{"formula": "quartz (silicon dioxide)", "sg": "P3221, #154", "case": "Al(Si)–Zr(Si) center, charge 0, C1 symmetry, local vibrational mode: the only one, mostly of atoms other than the defect's Al, in a phonon gap", "xc": "HSE06 at r2SCAN's lattice", "remark": "its lab check passed, but had no case like this", "harmonic wavenumber [cm-1]": 1050}